Computed values

reaction Pt(CO)$_{2}$(PH$_{3}$)(g) → Pt(CO)(PH$_{3}$)(g) + CO(g) by B2GP-PLYP-D3(BJ)//ωB97X-D3(BJ) (remark: not checked against measurements) → energy required to break the bond at T = 0 K 1.06 eV
the gas-phase dissociation SiH2MeCl → SiHMeCl + H by PBE0-D3(BJ)//ωB97X-D3(BJ) (remark: not checked against measurements) → energy required to break the bond at T = 0 K 3.72 eV
reaction TiH$_{2}$F$_{2}$(g) → TiHF$_{2}$(g) + H(g) by ωB97M-V//ωB97X-D3(BJ) (remark: not checked against measurements) → energy required to break the bond at T = 0 K 2.33 eV
the gas-phase dissociation TeOCl2 → TeOCl + Cl by PBE0-D3(BJ)//ωB97X-D3(BJ) (remark: not checked against measurements) → energy required to break the bond at T = 0 K 2.62 eV